Calculated properties

With r2SCAN+rVV10, we obtain for bismuth incorporated on the antimony sublattice in tetragonal Ga₄GeSb₂Te (space group I4̄2m) (sublattice concentration 1/10) a ΔE_sub of 0.51 eV.
With DFT-PBEsol, we obtain for silicon incorporated on the aluminum sublattice (site 2 of 3) in monoclinic ordered In₀.₅Al₀.₅N (space group Cm) (sublattice concentration 1/8) a ΔE_sub of 1.42 eV.
Calculations on La substituting for Sr in Sr2TiRuO6 (space group Fm-3m) (1 in 8) with DFT (r2SCAN) yield a ΔE_sub of -1.78 eV.
Calculations on tin incorporated on the palladium sublattice in orthorhombic PdSiZr (space group Pnma) (sublattice concentration 1/8) with MS1 (remark: doubtful: it includes the strain energy of another functional's geometry) yield a ΔE_sub of 2.74 eV.
With DFT-PBEsol, we obtain for selenium incorporated on the arsenic sublattice in tetragonal Ag₂AsS₄Zn (space group I4̄) (sublattice concentration 1/4) a ΔE_sub of 1.08 eV.
With PET-OMat-S (machine-learned potential), we obtain for zirconium incorporated on the titanium sublattice (next to 4 Pt, 4 Ti and 4 Zn) in orthorhombic Pt₂Ti₃Zn (space group Pmma) (sublattice concentration 1/12) a ΔE_sub of 0.23 eV.
With DFT-PBEsol, we obtain for Te substituting for Se in Pd3Tl2Se2 (space group R-3m) (1 in 8) a ΔE_sub of 0.25 eV.
With DFT-PBEsol, we obtain for sulfur incorporated on the selenium sublattice (next to 1 Se) in monoclinic lanthanum diselenide (LaSe₂) (space group P2₁/c) (sublattice concentration 1/16) a ΔE_sub of -0.07 eV.
Calculations on copper incorporated on the platinum sublattice in A15 PtV₃ (sublattice concentration 1/8) with hybrid DFT (HSE06) (remark: doubtful: it includes the strain energy of another functional's geometry) yield a ΔE_sub of 2.45 eV.
Calculations on Mg substituting for Ag in Au5Ag (space group Cmmm) (1 in 6) with DFT-PBEsol (remark: doubtful) yield a ΔE_sub of -1.46 eV.
Calculations on zinc incorporated on the indium sublattice (8-fold site) in tetragonal In₄La₃Y (space group P4/mmm) (sublattice concentration 1/16) with r2SCAN+SOC (remark: doubtful: it includes the strain energy of another functional's geometry) yield a ΔE_sub of 0.64 eV.
With r2SCAN+D3(BJ)-ATM, we obtain for selenium incorporated on the phosphorus sublattice in rhombohedral PRh₄Si (space group R3̄m) (sublattice concentration 1/4) a ΔE_sub of 1.85 eV.
With DFT-PBEsol, we obtain for silver incorporated on the rhodium sublattice in tetragonal AlHfRh₄Zn₂ (space group P4/mmm) (sublattice concentration 1/16) a ΔE_sub of 1.51 eV.
With hybrid DFT (HSE06), we obtain for titanium incorporated on the silicon sublattice in thortveitite-type indium pyrosilicate (sublattice concentration 1/6) (remark: doubtful: it includes the strain energy of another functional's geometry) a ΔE_sub of -0.34 eV.
With PET-OMat-S (machine-learned potential), we obtain for arsenic incorporated on the sulfur sublattice in rhombohedral SSe₃TeZn₅ (space group R3m) (sublattice concentration 1/4) a ΔE_sub of 1.51 eV.
With DFT-PBEsol, we obtain for palladium incorporated on the molybdenum sublattice in γ-molybdenum monocarbide (sublattice concentration 1/18) a ΔE_sub of 3.31 eV.
With PET-OMat-S (machine-learned potential), we obtain for phosphorus incorporated on the sulfur sublattice in rhombohedral In₅SSe₂Te₂ (space group R3m) (sublattice concentration 1/4) a ΔE_sub of 0.61 eV.
With DFT-PBEsol, we obtain for lithium incorporated on the magnesium sublattice in tetragonal Ge₃Ir₄MgSr₂ (space group P4̄m2) (sublattice concentration 1/4) a ΔE_sub of 0.28 eV.
Calculations on aluminum incorporated on the gallium sublattice in tetragonal GaNbZr (space group I4/mmm) (sublattice concentration 1/10) with hybrid DFT (HSE06) yield a ΔE_sub of 0.47 eV.
Calculations on copper incorporated on the nickel sublattice in tetragonal Al₄NiPtRu₂ (space group P4/mmm) (sublattice concentration 1/4) with DFT (LDA) (remark: doubtful: it includes the strain energy of another functional's geometry) yield a ΔE_sub of 0.75 eV.
Calculations on manganese incorporated on the chromium sublattice in cubic Cr₄MoPt (space group F4̄3m) (sublattice concentration 1/16) with DFT-PBEsol yield a ΔE_sub of -0.27 eV.
Calculations on nickel incorporated on the copper sublattice in tetragonal Al₄Cu₄La₃ (space group I4̄2m) (sublattice concentration 1/12) with DFT-PBEsol yield a ΔE_sub of -0.28 eV.
With PET-OMAD-S (machine-learned potential), we obtain for nitrogen incorporated on the tellurium sublattice (3-fold site) in rhombohedral Mo₃Te₄ (space group R3̄) (sublattice concentration 1/16) a ΔE_sub of 0.91 eV.
With DFT-PBEsol, we obtain for chlorine incorporated on the sulfur sublattice (4-fold site) in orthorhombic BaCo₂S₃ (space group Cmcm) (sublattice concentration 1/12) a ΔE_sub of 1.23 eV.